Calculated properties

1. Ga3P2As in Imm2, (100) surface plane, film thickness 5.8 Å: PBEsol+D3 ionisation energy 5.25 eV